Formula & Symmetry & System & Theory & Result \\
\hline
CaSrPBr & P4/mmm, No. 123 & - & hybrid DFT (HSE06) & calculated band gap 0.53 eV \\
GeTiO3 & R-3, No. 148 & sheet, 2 layers & rev-vdW-DF2 & me* 2.35 m_0 \\